{"compound": "grain-boundary diffusion of As along the Σ11 (113)[1-10] symmetric tilt boundary of fcc Ir", "method": "DFT-r2SCAN", "remark": "this method missed its lab check", "substitutional As energy relative to the most stable As site there [eV]": 0.00, "energy of substitutional As paired with an Ir-site vacancy, relative to the lowest-energy As state there [eV]": 0.67}